Calculated properties

β-Si₃N₄ (P6₃/m), substitutional C on the Si site next to an O interstitial (C_Si–Oᵢ), charge -1, spin 1/2, about C1 symmetry, nucleus: N with 3 Si at 1.72 to 1.76 Å, 2.92 Å from the atom with the most spin
functional: DD-PBE0 on HSE06 geometries
remark: this charge is never the stable one
a_iso(¹⁴N): 3.14 MHz
b(¹⁴N) in A∥ = a + 2b: 2.84 MHz
C_Q(¹⁴N): -1.86 MHz
net unpaired spin inside the atomic Voronoi polyhedron: 0.047 electrons